Simulation summary

We ran PBE on HfTiGeSi₃ [C2] ((010) biaxial strain, ε = -1.6%) and found that its density of states within about 0.2 eV of the Fermi level is 0.336 states/eV per atom, its energy relative to the unstrained cell is 10.46 meV/atom and its mean in-plane stress, positive in tension is -6.755 GPa. When rutile RuO₂ is calculated with RPBE, the density of states within about 0.2 eV of the Fermi level is 0.592 states/eV per atom. When FePtNi₆ intermetallic [P4/mmm] is calculated with PBEsol, the density of states within about 0.2 eV of the Fermi level is 1.251 states/eV per atom, the spin polarisation near the Fermi level is -61.61 % and the largest spin moment on one atom is 2.809 μB. When Pb₄SiC₃ [P3m1] (under 6 GPa) is calculated with rev-vdW-DF2, the density of states within about 0.2 eV of the Fermi level is 0.300 states/eV per atom. When ZrWTi2C4 [R-3m] (-1.5% biaxial strain in the (0001) plane) is calculated with revPBE, the density of states within about 0.2 eV of the Fermi level is 0.256 states/eV per atom. We ran PBEsol on hexagonal FeTe [P63/mmc] and found that its density of states within about 0.2 eV of the Fermi level is 1.039 states/eV per atom, its spin polarisation near the Fermi level is -37.27 % and its largest spin moment on one atom is 2.109 μB. As measured, FeTe (P4/nmm) has an ordered moment of 2 μB (for Fe, approximate value, slight excess Fe, neutron diffraction). We ran revTPSS on the lead ruthenium phosphide PbRuP₂ [R3m] (under 2 GPa) and found that its density of states within about 0.2 eV of the Fermi level is 0.627 states/eV per atom and its mean Fermi velocity is 4.740 10⁵ m/s. We ran WC on a sheet of LaYTe6 (+3% biaxial strain in its plane) (remark: doubtful) and found that its density of states within about 0.2 eV of the Fermi level is 0.328 states/eV per atom. When α-Sr₂VO₄ [I4/mmm] (+1.5% biaxial strain in (110), no Poisson relaxation) is calculated with vdW-DF-cx, the density of states within about 0.2 eV of the Fermi level is 0.330 states/eV per atom, the spin polarisation near the Fermi level is 83.74 % and the largest spin moment on one atom is 0.758 μB. We ran PBE on Sn₂Si₃C₂Ge₃ [R3m] and found that its density of states within about 0.2 eV of the Fermi level is 0.096 states/eV per atom. We ran r2SCAN on the titanium aluminum nitride TiAlN₂ [P4/mmm] and found that its density of states within about 0.2 eV of the Fermi level is 0.249 states/eV per atom, its mean Fermi velocity is 6.681 10⁵ m/s, its shear modulus (Hill average) is 201.8 GPa, its Young's modulus (Hill average) is 487.6 GPa, its elastic constant C11 is 593.0 GPa and its elastic constant C12 is 101.8 GPa. As measured, Ti0.5Al0.5N (alloy) has a Young's modulus of 450 GPa (film, approximate, sputtered coating, residual stress -1.5 GPa). When the silver mercury oxide AgHgO [P4/mmm] (under 2.5 GPa) is calculated with revPBE, the density of states within about 0.2 eV of the Fermi level is 0.396 states/eV per atom and the mean Fermi velocity is 5.601 10⁵ m/s. We ran optB86b-vdW on BaHg intermetallic [Pm-3m] ((001) biaxial strain, ε = -1%) and found that its density of states within about 0.2 eV of the Fermi level is 0.696 states/eV per atom, its mean Fermi velocity is 6.741 10⁵ m/s, its energy relative to the unstrained cell is 1.455 meV/atom and its mean in-plane stress, positive in tension is -0.556 GPa. We ran PBE on L12 Pd₃Fe and found that its density of states within about 0.2 eV of the Fermi level is 0.832 states/eV per atom, its mean Fermi velocity is 2.884 10⁵ m/s, its spin polarisation near the Fermi level is -49.53 % and its largest spin moment on one atom is 3.264 μB. Experimentally, Pd3Fe (Pm-3m) has an ordered moment of 2.73 μB (Cu3Au type, for Fe, 300 K, neutron diffraction and magnetization). We ran revPBE on MnNi₆Al intermetallic [P4/mmm] and found that its density of states within about 0.2 eV of the Fermi level is 0.849 states/eV per atom, its spin polarisation near the Fermi level is -26.21 % and its largest spin moment on one atom is 3.204 μB. When the zirconium niobium nitride ZrNb₂N₃ [Immm] is calculated with TPSS, the density of states within about 0.2 eV of the Fermi level is 0.341 states/eV per atom.